First-principles data

Compound & Symmetry & Case & Functional & Remark & Result & measured \\
\hline
Mo2W2S5Se3 & Cm, No. 8 & 2D slab, layer count 1 & DFT (LDA) & doubtful & electron affinity χ 3.98 eV & - \\
elemental cadmium (Cd) & I4/mmm, No. 139 & (001) face, 7.2 Å slab & DFT (r2SCAN) & - & surface formation energy 0.87 J/m^2 & Cd (phase not stated): mean surface energy = 0.67 J/m² (573 K) \\
PtHfS2Se2 & Pm, No. 6 & bromine dopant on a selenium site (Br(Se)) (next to 2 Hf and 1 Pt), substituted fraction x = 1/8 & PET-OMat-S+D3(BJ) (machine-learned potential) & - & energy of substitution -0.48 eV & - \\
HfAl2PbO6 & P-3m1, No. 164 & (11-20) face, 7.0 Å slab & DFT (PBE) & doubtful & calculated Eg 1.79 eV & - \\
theta-Al2Cu & I4/mcm & (101) surface, 9.5 Å film & WC & - & WF 4.57 eV & - \\
Zn3S2Se & R3m & neutral S vacancy (site 1 of 2), 24-atom cell, from the pure elements & DFT (PBE) & doubtful: it includes the strain energy of another functional's geometry & defect formation energy 3.35 eV & - \\
LuScPt2Bi2 & R3m & (11-20) surface, 9.3 Å film & DFT (PBE) & doubtful: the k-points may have missed a band edge, or a crossing of bands & electron affinity χ 3.73 eV & - \\
Ga5P4As & Cm, No. 8 & - & PBE0@PBE & - & calculated direct gap Eg,dir 2.698 eV & GaP0.8As0.2 (alloy, F-43m): smallest direct gap = 2.44 eV (polycrystal, 1e+17 carriers per cm³, 300 K, electroreflectance) \\